GGA-PBEsol gives Pt5Ni3Si4 (space group I-42m, no. 121) a formation energy of -0.65 eV per atom.
r²SCAN predicts that Cu substituting for Fe in Mn3FeP2 (space group Pm) (1 in 4) (remark: doubtful) has a density of states within about 0.4 eV of the Fermi energy of 0.549 states/eV per atom, a DOS spin polarization near E_F of 1.41 %, a net spin magnetisation per cell of 3.942 μB and a maximum local spin moment of 3.659 μB.
r²SCAN gives neutral interstitial Cl in FrIBrCl (space group R3m, no. 160) (pure-element reservoirs, 32-atom supercell) a defect formation enthalpy ΔH_f of 0.86 eV.
SevenNet-l3i5 (machine-learned potential) gives TaIrCu3Ni (space group R3m) a formation energy of -0.15 eV per atom.
r²SCAN gives a Pt2HfMgSb2(110) slab (space group I-42d, no. 122) (4.5 Å thick film) an average nearest-neighbour interatomic distance of 2.611 Å, a z_max − z_min of the slab's atomic positions of 2.924 Å and a shortest nearest-neighbor distance of 2.508 Å.
rVV10 predicts that Ta2Hf2Se2Te5S (space group Cm, no. 8) has a formation energy of -0.71 eV per atom.
GGA-PBEsol predicts that Tl3Ta5 (space group Cmmm, no. 65) has a formation energy of 0.39 eV per atom.
GGA-PBEsol gives Zn2MgSSe2 (space group I-4m2, no. 119) a wavenumber of the lowest-lying optical phonon at the Brillouin zone centre (negative if imaginary) of 61.87 cm^-1.